DFT results

We ran r²SCAN+SOC on a neutral Mg vacancy in MgZrPdZn (F-43m) (32-atom cell, from the pure elements) and found that its formation enthalpy is 2.49 eV.